Calculated properties

LDA+U predicts that barium cadmium copper oxide (BaCd$_{2}$CuO$_{4}$) (Amm2, No. 38) has a DOS near E$_{F}$ (about ±0.4 eV) of 0.257 states/eV per atom. r2SCAN gives aluminium niobate (AlNbO$_{4}$) (I-4m2, No. 119) (starting from the I-4m2 structure) an a-axis lattice constant of 3.806 Å, a c lattice constant of 9.460 Å, a crystallographic density D$_{x}$ of 4.457 g/cm3, an average distance from each atom to its closest neighbor of 1.925 Å and a minimum distance from Al to any other atom of 1.906 Å.